Calculated properties

We ran LDA on wurtzite Al0.83Sc0.17N with Ga on 16.7% of the cation sites (stress-free, one quasi-random Al32Sc8Ga8N48 cell, uniform polarization reversal through the layered hexagonal structure) (remark: the same calculation in r2SCAN+rVV10 missed its lab check; real films switch at far lower fields) and found that its intrinsic coercive field from the maximum slope of the switching path, forward is 21.8 MV/cm and its intrinsic coercive field from the maximum slope of the switching path, backward is 21.9 MV/cm.
We ran ωB97M-V//PBE0-D3(BJ) on the gas-phase reaction Al(CH3CH(CH2)CH3)2(dmap) → AlH(CH3CH(CH2)CH3)(dmap) + CH3C(CH2)CH3 (dmap: 1-dimethylamino-2-propoxide) (remark: this method missed its lab check) and found that its reaction enthalpy at 298 K is 104.8 kJ/mol.
When antipolar orthorhombic (Pbca) ZrO2 with Gd on 6.25% of the cation sites and Ta on 6.25% of the cation sites (stress-free, one quasi-random Zr28Gd2Ta2O64 cell) is calculated with r2SCAN+rVV10, the average effective coordination number of O is 3.4 and the average bond length of O is 2.145 Å.
We ran r2SCAN + a Boltzmann size-effect model on θ-CuGa2 in P4/mmm ((110) top surface, current in that plane and perpendicular to [1-10], single crystal with fully diffuse surfaces) (remark: not checked against measurements; its bulk resistivity comes from a calculation that missed its lab check) and found that its 295 K resistivity of a square nanowire, 5 nm × 5 nm cross-section is 33.0 uOhm cm, its 295 K resistivity of a square nanowire, 10 nm × 10 nm cross-section is 21.4 uOhm cm and its 295 K resistivity of a square nanowire, 20 nm × 20 nm cross-section is 15.3 uOhm cm.
When adsorbed RuO₄ on bare Cu(111) (adsorbed as the whole molecule, 1.14 per square nanometre) is calculated with r2SCAN+rVV10, the shortest Ru-Cu bond length between adsorbate and surface is 2.65 Å, the shortest O-Cu bond length between adsorbate and surface is 1.98 Å and the largest change in Ru-O bond length on adsorption is 0.229 Å.
We ran HSE06 on diffusion of O-site C via O vacancies in alpha-Al₂O₃ in R3̄c, rhombohedral (path: the lowest for long-range travel, charge -2) (remark: a rival form or path lies close; not checked against measurements) and found that its lowest principal value of the elastic dipole difference, saddle point minus orientation-averaged ground state (positive = expansive) is 1.0 eV, its second-largest eigenvalue of the migration dipole tensor P_sad − ⟨P_gs⟩, ground state averaged over its orientations, positive sign for dilation is 7.3 eV and its highest principal value of the activation elastic dipole tensor (saddle point minus orientation-averaged ground state, positive for expansion) is 8.5 eV.
When the dissociation of adsorbed Al(C₂H₅)(CH₃O) into adsorbed Al(C₂H₅) and CH₃O on the Al-terminated Al₃Ta(110) surface is calculated with harmonic transition-state theory on rev-vdW-DF2 (remark: this method missed its lab check on barriers; the saddle has no imaginary mode on a rigid slab), the log10(k_1/s⁻¹), forward step, T = 200 °C is 6.2, the log10(k_1/s⁻¹), forward step, T = 300 °C is 7.3, the log10(k_1/s⁻¹), forward step, T = 400 °C is 8.0 and the log10 of the backward rate constant in site⁻¹ s⁻¹ at 300 °C and unit coverages is 12.5.
When La₂Zn₅Sn in Cmcm, orthorhombic (relaxed using the r2SCAN functional, a the shortest axis and b the longest) is calculated with LAK, the G/A (ballistic) across (001) is 0.261 ×10¹⁵ S/m², the G/A (ballistic) across (100) is 0.349 ×10¹⁵ S/m², the G/A (ballistic) across (010) is 0.188 ×10¹⁵ S/m², the G/A (ballistic) across (110) is 0.341 ×10¹⁵ S/m², the G/A (ballistic) across (101) is 0.334 ×10¹⁵ S/m² and the G/A (ballistic) across (011) is 0.248 ×10¹⁵ S/m².
When I in place of one Sc atom 2.6 Å below the Al/Sc-terminated Al3Sc(111) surface (I relaxes off the site) is calculated with RPBE on rescaled rev-vdW-DF2 geometries (remark: the same calculation in rev-vdW-DF2 missed its lab check on pure metals; metastable, as a structure with a displaced host atom lies lower), the energy to replace one scandium atom with iodine, referred to gaseous HI less half a molecule of H₂ and to solid scandium is 3.73 eV and the energy change on moving the impurity to this site from an equivalent site 4.9 Å below the surface is -1.82 eV.
We ran PBEsol on HSE06 geometries on the vacancy–F complex (V_Si–F_O) in low quartz (SiO₂) (charge 0, spin 1/2, about C1 symmetry, nucleus: Si with 4 O at 1.61 to 1.65 Å, 1.65 Å from the atom with the most spin) and found that its local spin population from Voronoi analysis is -0.003 electrons.
When an O atom (bonded to 3 Ga; 2.96 Å from the defect) at interstitial H (charge +1; as a hydroxyl; nearest metals Ga at 2.4 Å, Ga at 2.6 Å, Ga at 2.6 Å, Ga at 2.8 Å and Ga at 3.4 Å) in amorphous Ga-Zn-O with Ga:Zn = 5:1 is calculated with r2SCAN (remark: such values missed their lab check; a learned potential made the glass; includes a lasting rearrangement of the glass), the NQCC C_Q for ¹⁷O is 4.62 MHz and the quadrupolar asymmetry parameter η_Q is 0.45.
We ran HSE06 ΔSCF on r2SCAN+rVV10 geometries on an O atom (bonded to P) of gaseous butylphosphonic acid (BuPO3H2) (single molecule in vacuum) and found that its O 1s binding energy (referenced to the vacuum level, calibrated to one measured line) is 536.70 eV and its O 1s CLS relative to O coordinated to 2 H in an isolated H₂O molecule is -3.20 eV.
We ran scalar-relativistic MP2 on a two-atom system of uncharged Cr and Pd in free space (for the lowest-energy unrestricted determinant found) (remark: less sure, as one determinant describes the pair poorly; unlike r2SCAN's) and found that its difference between the numbers of majority- and minority-spin electrons at 1.5 Å is 2.
When the elementary step AlH₃Cl* + * → AlH₃* + Cl* on Ir(111) is calculated with optB88-vdW//rev-vdW-DF2 (remark: the same calculation in rev-vdW-DF2 missed its lab check; a bond is so stretched that an adsorbate may be little more than its pieces; the barrier may be far too high, as the path may not begin at the reactant's lowest pose), the transition-state energy relative to the adsorbed reactant is 1.25 eV.
When the reaction Hf* + F* + CH4(g) → Hf(CH3)* + HF(g) at a top Hf atom (originally bonded to 5 F and 1 O) on amorphous HfO₂ with 6.7×10¹⁴ F atoms/cm² (surface unit cell of 1.19 nm²) is calculated with ωB97M-V//r2SCAN+rVV10 (remark: not checked against measurements; one patch of a glass that a learned potential made; the surface is metastable, as it has a lower form), the energy change on ligand uptake is 2.27 eV.
We ran HSE06 on substitutional Al on the Ga site plus added F near the a-SiO₂/a-InGaZnO₄ heterointerface (interface model 2) (depth in a-InGaZnO₄ = 6.4 Å, relative to interface 1) (remark: one site in one model; the passivant doesn't stay bonded at the defect) and found that its integrated spin density in charge state -1 is 0.00 μ_B.
When a pristine free-standing h-BN monolayer with one Se atom on its surface is calculated with rev-vdW-DF2 on r2SCAN+rVV10 geometries (remark: r2SCAN+rVV10 missed the one such barrier measured; bonds of the sheet break open; the atom probably desorbs more easily than it passes; partly strain, at r2SCAN+rVV10's lattice constant), the penetration barrier through the sheet from the landing site is 7.41 eV.
We ran CCSD(T)//ωB97X-D3(BJ) on gaseous IrCl4 (name: iridium tetrachloride) (remark: not checked against measurements) and found that its vertical ionization energy is 10.84 eV, its adiabatic ionisation energy is 9.37 eV, its VEA is 4.49 eV, its EA_ad is 4.65 eV and its vertical detachment energy (VDE) of the anion is 4.73 eV.
We ran optB88-vdW//rev-vdW-DF2 on the reaction 23 Mo(s) + Mo(C6H6)2(g) → 12 Mo2C(s) + 6 H2(g) (remark: this method missed its lab check, putting depositions too far uphill) and found that its reaction energy from total electronic energies is -7.98 eV, its free energy of reaction, ΔG_r, at 200 °C and a partial pressure of 1 bar for each gas is -12.34 eV, its free energy of reaction, ΔG_r, at 300 °C and a partial pressure of 1 bar for each gas is -12.92 eV and its free energy of reaction, ΔG_r, at 400 °C and a partial pressure of 1 bar for each gas is -13.53 eV.
We ran ωB97M-V//ωB97X-D3(BJ) on the gas-phase dissociation CoCl2(NHMe2)⁺ → CoCl(NHMe2) + Cl⁺ (remark: not checked against measurements) and found that its dissociation energy (T = 0 K) is 7.61 eV.
When the reaction Si-H + CH3OH → Si-OCH3 + H2 of one molecule with one Si-H bond in SiN:H (amorphous, H content 20 at.%, model Si₄₄N₆₂H₂₆) (lowest identified by screening such bonds) is calculated with rev-vdW-DF2 on r2SCAN+rVV10 geometries (remark: barely checked against measurements; the glass is a bond-switching model; probably about 0.2 eV too low, to judge by coupled cluster on molecules), the reaction barrier measured from the free molecule and the empty glass is 0.68 eV.
We ran r2SCAN with HSE06 band edges on As on N's site in wurtzite GaN in P63mc (remark: the host's gap may be too narrow) and found that its trap level E_t − E_v (+/0) is 0.81 eV and its trap depth E_c − E_t (+/0) is 2.41 eV. In experiments on GaN (P63mc), the defect level above the valence band is 0.6 eV (for As, donor-like state, approximate value).
We ran r2SCAN+rVV10 on monolayer WSe₂ with an adsorbed Fe_2 cluster (no chemical reaction with the support) (remark: this method missed its lab check; rests on an intact structure that is metastable against reacting with the surface; the flat form isn't level) and found that its energy of the heaped or upright form less the flat-lying form is -0.06 eV.
When Ru_2 cluster on the clean TiC(100) surface (no chemical reaction with the support) is calculated with PBEsol (remark: the same calculation in r2SCAN+rVV10 missed its lab check), the energy of the heaped or upright form less the flat-lying form is 3.60 eV.